Computed values

magnesium mercury zinc selenide MgHgZnSe3 [P3m1], point defect Tl(Hg), 1 out of 4 / MVS (remark: doubtful: the moment doesn't fit the electron count, so bands are partly filled on this k-mesh) / net spin moment of the cell 0.777 μB / largest spin moment on one atom 0.229 μB